Computed values

vertical SnS/PtTe₂ heterostructure of monolayers / r2SCAN+rVV10 with HSE06 band edges (remark: this method failed a lab check: barrier for holes) / valence band offset of PtTe₂ with respect to SnS: 0.670 eV
F-43m InAs(110) on P-4m2 InGaAs2(112) [zincblende (110)], fit 2 / r2SCAN+rVV10 with HSE06 band edges (remark: not checked against measurements) / valence band offset of InAs with respect to InGaAs₂: -0.05 eV / conduction band offset of InAs with respect to InGaAs₂: -0.32 eV
tetragonal MgSiAs₂ (101) covered by tetragonal AgGaS₂ (101), coincidence cell 2 / r2SCAN+rVV10 (remark: this method missed its lab check) / valence band offset of AgGaS₂ with respect to MgSiAs₂: -0.10 eV / conduction band offset of AgGaS₂ with respect to MgSiAs₂: 0.04 eV
Cd3Be on amorphous HfO2 / r2SCAN meta-GGA (remark: a learned potential made the glass) / Φm of the separated electrode: 3.995 eV / ideal work of separation with unrelaxed surfaces: 1.174 J m⁻²
cubic CdSe (110) covered by rhombohedral InF₃ (10-14) / r2SCAN+rVV10 with HSE06 band edges / valence band offset of InF₃ with respect to CdSe: -4.73 eV / conduction band offset of InF₃ with respect to CdSe: 0.32 eV
monoclinic Te₂O₅ (001) covered by GaSe (0001) [P6₃/mmc] / r2SCAN+rVV10 with HSE06 band edges / valence band offset of GaSe with respect to Te₂O₅: 2.95 eV / conduction band offset of GaSe with respect to Te₂O₅: 1.41 eV
tetragonal PrOCl (001)/tetragonal Ga₂AsP (100) [zincblende (110)] / r2SCAN+rVV10 / W_sep: 0.19 J m⁻² / minimum interfacial distance: 3.37 Å / interface dipole (ID): -0.02 eV
Ir (001)–GaN (11−20) (wurtzite structure) interface / r2SCAN+rVV10 / interfacial distance: 1.67 Å
orthorhombic SrGd₂O₄ (100) covered by orthorhombic SrZnO₂ (001) / r2SCAN+rVV10 with HSE06 band edges (remark: 4f levels left out) / valence band offset of SrZnO₂ with respect to SrGd₂O₄: 0.46 eV / conduction band offset of SrZnO₂ with respect to SrGd₂O₄: -0.77 eV
cubic LaPb₃ (110)/rhombohedral GeTe (11-20) / r2SCAN+rVV10 (remark: this method failed a lab check: work of separation) / W_sep: 0.94 J m⁻²
Rh (111)–Sr-terminated SrZrO₃ (010) (orthorhombic perovskite structure) interface / r2SCAN+rVV10 (remark: this method failed a lab check: a work of adhesion's change between two substrates) / W_sep: 1.18 J m⁻² / interfacial work of adhesion (bounded above by 2γ of the metal): 1.18 J m⁻² / equilibrium wetting angle θeq: 124 °
Pm-3m ThRh3(100) on P-3m1 Nd2O2Se(01-11) / r2SCAN+rVV10 / minimum interfacial distance: 2.10 Å / interface dipole (ID): 1.48 eV